DFT results

* Co2CrGe [Fm-3m], (110) surface: r2SCAN workfunction 4.58 eV